r2SCAN meta-GGA predicts that elpasolite Rb2KGaF6 has an ε_p of occupied Rb states of -7.02 eV and an energy of the F p band bottom relative to the Rb p band top of 4.22 eV.